First-principles data

HSE06 gives O on B's site beside O on N's site in free-standing monolayer h-BN (remark: the same atoms are lower as another defect; depends on the cell's size; a lower bound, as the guest's own compounds aren't counted; not checked against measurements) a formation energy when neutral (B-rich, with O from O2 gas) of 0.74 eV and a formation energy when neutral (N-rich, with O from O2 gas) of 0.74 eV.
HSE06 predicts that S on Te's site in free-standing monolayer GaTe (remark: not checked against measurements) has a formation energy when neutral (from α-S and solid Te) of -0.42 eV.
rev-vdW-DF2 predicts that interstitial B inside the layer in free-standing monolayer 1T-PtSe2 (remark: not checked against measurements) has a formation energy when neutral (from α-B) of 1.24 eV.
rev-vdW-DF2 predicts that an adjacent Nb-on-W and C-on-Se substitution pair in suspended monolayer 2H-WSe2 (remark: not checked against measurements) has a formation energy when neutral (from bcc Nb, graphite, bcc W and solid Se) of 2.21 eV.